Computed values

crystal, symmetry, case, method, result
Ge3 Ta5 Ti1, "R3, rhombohedral", "under biaxial strain of +1.6% in the (0001) plane, other dimensions fixed", PET-OMat-S (machine-learned potential), E(ε) − E(0) 8.731 meV atom⁻¹; mean biaxial stress (tension positive) 4.756 GPa
Cl6 Fe1 Tl1, "R-3, rhombohedral", ↑↑↓, r²SCAN, largest atomic spin magnetic moment 3.938 μ_B; ΔE vs. the FM-start solution -14.20 meV per Fe atom